Computed values

BaCu<sub>2</sub>Se<sub>2</sub> in I4/mmm
functional: DFT-r2SCAN
magnetic moment per atom: 0.00 μB per atom

SrPt<sub>2</sub>InGe(101) surface in P4/nmm
functional: DFT-r2SCAN
WF: 2.99 eV

MgNiGe2O6 in C2/c
functional: r²SCAN+U
cell volume per atom: 10.8 Å³/atom

In<sub>2</sub>TeS<sub>2</sub>(010) surface in Cc
functional: r²SCAN+rVV10
IP: 5.82 eV